Simulation summary

* Ga5AlAs3Sb3 in Cm: OFR2 calculated maximum gap around the Fermi energy 0.392 eV, calculated energy separation between the highest filled and lowest empty states 0.392 eV
* RhPt3 in Pm-3m, No. 221: DFT (r2SCAN) unit cell dimension a 3.906 Å, crystallographic density D_x 19.18 g cm⁻³, average nearest-neighbor distance 2.762 Å, minimum atomic pair distance r_min 2.762 Å
* Sb2Se2Te in R-3m, No. 166, Li incorporated on the Sb sublattice, 1 in 26: DFT-PBEsol (remark: doubtful: it includes the strain energy of another functional's geometry) substitutional energy -0.74 eV
* Sr8Bi3SbO2 in Amm2, No. 38: DFT-PBEsol electron effective mass m* 0.19 mₑ
* Zr8Al2C3N3 in P-3m1, No. 164, neutral C-on-N antisite defect (site 1 of 2), 48-atom cell, from the pure elements: r2SCAN+rVV10+SOC (remark: doubtful: it includes the strain energy of another functional's geometry) formation enthalpy 1.56 eV
* NbCoAl in Pnma, No. 62: DFT-PBEsol density of states within about 0.4 eV of the Fermi energy 0.758 states/eV per atom
* LaBiIn2O6 in Pmn2_1, No. 31: hybrid DFT (HSE06) average nearest-neighbor distance around La (CN = 8) 2.605 Å
* Ti4W (001) in P2_1/m, No. 11, 6.9 Å film: DFT (r2SCAN) WF 3.28 eV
* LiInSi2O6 pyroxene: DFT (r2SCAN) minimum atomic pair distance r_min 1.600 Å
* HfNb6Mo2, (001) slab, about 9 Å thick (on the ordered crystal's own axes), with Ti for the outermost Nb: DFT (r2SCAN) WF 3.41 eV
* ordered Ba0.25Sr0.75S (110) in P4/mmm, No. 123, 15.2 Å film: BEEF-vdW calculated smallest direct gap 2.441 eV
* ditungsten trinitride (W2N3), S incorporated on the N sublattice (3-fold site) in a sheet, 1 in 21: BEEF-vdW (remark: doubtful) WF 7.25 eV
* VSn2 in I4/mcm, No. 140: BEEF-vdW density of states within about 0.2 eV of the Fermi energy 0.777 states/eV per atom
* Pt in Fm-3m, Mg substituting for Pt, 1 in 27: hybrid DFT (HSE06) density of states within about 0.4 eV of the Fermi energy 1.057 states/eV per atom
* Mn2NiO8 in P-3, No. 147, freestanding sheet, 2 layers: hybrid DFT (HSE06) magnetic moment 0.18 μ_B/atom
* MnRhP in Pnma, (010) surface, 7.2 Å film: hybrid DFT (HSE06) (remark: doubtful: the result may owe much to the strain of another method's geometry) magnetic moment 1.23 μ_B/atom
* Ta5Nb2MoC8 in C2/m, No. 12: hybrid DFT (HSE06) density of states within about 0.4 eV of the Fermi energy 0.272 states/eV per atom
* RbGeFBr2 in P2_1/m, No. 11, In incorporated on the Ge sublattice, 1 in 6: DFT-PBEsol substitutional energy 0.44 eV
* SrAg4 in I4/mmm, No. 139: hybrid DFT (HSE06) (remark: doubtful: it includes the strain energy of another functional's geometry) formation energy per atom -0.11 eV per atom
* nickel(II) aluminate (NiAl2O4) in Fd-3m, No. 227, Ti incorporated on the Al sublattice, 1 in 8: DFT-PBEsol unit cell dimension a 8.114 Å, mean dopant-site bond length (CN = 6) 1.973 Å, change in average atomic volume 1.662 %
* Ag2GeSSe2 in Cmc2_1, No. 36, Si incorporated on the Ge sublattice, 1 in 6: DFT (r2SCAN) substitutional energy -0.68 eV
* Mg2Hg2Zn3S7 in Cm: vdW-DF2 (remark: doubtful: it includes the strain energy of another functional's geometry) formation energy per atom -0.88 eV per atom
* Fe5Co (11-20) in P-3m1, No. 164, 5.9 Å film: vdW-DF2 (remark: doubtful: it includes the strain energy of another functional's geometry) surface energy σ 1.92 J/m²
* HgZnSeTe in Pmn21, (010) surface, 8.7 Å film: N12-SX (remark: doubtful: this k-mesh is coarse for a metal) ionization potential (IP) 5.20 eV